Computed values

1. thermal ALD of PtSi on Si-terminated PtSi(011) (axes b < a < c) from Pt(CH3)2(cod), then SiH3CH3, doses: 10 Pa for 2 s then 100 Pa for 10 s, with 5 s purges, cod: 1,5-cyclooctadiene: a mean-field microkinetic model on rev-vdW-DF2 (worse than guessing on published processes) (remark: this model missed its lab check; growth from the precursor alone may be false; the model has no sink for the precursor's carbon, so any that stays limits growth; saturation is unsure, as dense layers rebuild the surface; no growth of PtSi, with solid C favoured; that may be false, as this functional puts deposition too far uphill; not yet steady) net Pt growth per cycle (100 °C) 0.00 atoms/nm², net Si growth per cycle (100 °C) 0.00 atoms/nm²